Calculated properties

* spinel CdAl2O4 (space group Fd-3m), Ga substituting for Cd, 1 in 8: DFT (PBE) lattice parameter a 8.457 Å, average bond length at the dopant site (4 nearest neighbors) 1.919 Å, ΔV/V (per-atom volumes) -0.618 %